{"compound": "amorphous InGaZnO4 (cooled at 270 K/ps)", "system": "O atom (bonded to 2 In and 2 Zn at 2.00 to 2.18 Å), defect-free, quenched sample 5", "method": "DFT-r2SCAN", "remark": "such values missed their lab check; a learned potential made the glass", "C_Q(¹⁷O) [MHz]": 1.72, "EFG asymmetry parameter η": 0.76}
{"compound": "amorphous SiO2 with 4.1 OH per 100 Å² of surface", "system": "reaction O-[C6H15Si]* + HfCl4 → O-HfCl3* + [C6H15Si]Cl at a full inhibitor layer of butyl(dimethylamino)dimethylsilane (bound by SiMe2(nBu)(NMe2) + H* → SiC6H15* + C2H7N; 2.1 per nm²), surface cell area 1.45 nm²", "method": "HSE06-D3(BJ)//r²SCAN+rVV10", "remark": "not checked against measurements; one patch of a glass that a learned potential made; the slab has a lower form", "E_TS − E(separated reactants) [eV]": 1.21, "surface reaction barrier starting from the adsorbed state [eV]": 2.14, "reaction energy with the products still adsorbed, referenced to the separated reactants [eV]": 0.35, "ΔE_r for non-interacting reactants going to non-interacting products [eV]": 0.72}
{"compound": "monoclinic hafnium oxide", "space_group": "P2_1/c", "system": "nitrogen interstitial defect (N_i), spin state with total moment 1 μB for defect charge -2 and 0 μB for defect charge -3", "method": "DD-r²SCAN", "remark": "one charge is never the lowest (negative U); the same atoms are lower as another defect; the carrier changes its orbital on the way; such barriers missed their lab check, and real ones can be far lower", "classical barrier to electron trapping by the defect in charge state -2, from configuration-coordinate curves [eV]": 0.36, "Marcus barrier for conduction-band electron capture by the -2 charge state [eV]": 0.16}
{"compound": "clean Ru(0001) surface", "system": "reaction Ru(dmbd)(CO)3 → Ru(dmbd)(CO)2* + CO* (Ru(dmbd)(CO)3 = tricarbonyl(2,3-dimethylbutadiene)ruthenium), surface cell area 1.01 nm²", "method": "r²SCAN+rVV10", "remark": "not checked against measurements", "reaction energy from the separated reactants to the adsorbed products, with the surface annealed [eV]": -4.60}